Task: estimate the r2SCAN+rVV10 result for a wurtzite Al0.67Sc0.33N(0001) film sandwiched between two Mo(110) electrodes under short-circuit boundary conditions (8 cation planes thick, ordered alloy with zigzag chains of the rarer cation, bcc Mo strained to fit the film, abrupt single-domain model, with Ta in place of the metal of the electrode's first plane at its top interface, polarized toward the top interface) (remark: not checked against measurements).
Answer: out-of-plane polarization in the film's middle as a share of the bulk's 103 %

Q: What does r2SCAN+rVV10 give for the Ru(0001)/w-AlN(0001)/Ru(0001) junction in short circuit (8 cation planes thick, hcp Ru strained to fit the film, abrupt single-domain model, with 1 N added for each outermost cation at its top interface, polarized away from the top interface) (remark: not checked against measurements)?
A: The out-of-plane polarization in the film's middle as a share of the bulk's is 100 %.